Simulation summary

[rev-vdW-DF2] AlCl adsorbates on η2-CuAl(001) with Al/Cu termination, b < c < a axis convention, cell cross-section 1.23 nm^2 (remark: not checked against measurements; at best metastable in rev-vdW-DF2): average adsorption energy per adsorbate at a coverage of 9.7 nm⁻² (negative if bound) = -1.90 eV
[r2SCAN meta-GGA] Nb at the (21-31) twin boundary in hcp Ru, preferred segregation site, areal solute density 1/0.93 nm⁻²: distance from the Nb solute to the nearest Ru atom = 2.51 Å, Bader charge of the niobium solute = 1.33 e, Voronoi atomic volume of segregated Nb = 16.5 Å³
[r²SCAN+rVV10 with HSE06 band edges + a polaron self-interaction correction] ordered Mg0.75Cd0.25Te (P-43m, no. 215), Ag_Cd, chemically ordered alloy (remark: spin-orbit coupling matters here, and is left out; less sure for a partly filled d or f shell; may be too deep; the host's gap may be too narrow; this method missed its lab check): (0/-) level relative to the valence band maximum = 0.87 eV, (0/-) level's depth below the conduction band minimum = 1.88 eV
[HSE06 hybrid DFT] bixbyite Y2O3, Sb_Y, charge -3, spin 1/2, on the Y site with 6 O at a mean 2.28 Å, about C2 symmetry, nucleus: Y with 6 O at 2.19 to 2.35 Å, 5.85 Å from the atom with the most spin, mean of 2 alike (remark: this charge is never the stable one; the isotropic part lacks core polarization): isotropic hyperfine constant a of yttrium-89 = -4.06 MHz, axial component b of the ⁸⁹Y hyperfine tensor (where A∥ = a + 2b) = -0.20 MHz